Computed values

Within PET-OMAD-S (machine-learned potential), Pb3MgTeSe3 [Pm, no. 6] is found to have a formation energy of -0.62 eV per atom.
Ni3Pd [I4/mmm] was studied in HSE12s, where its calculated E_g equals 0.00 eV.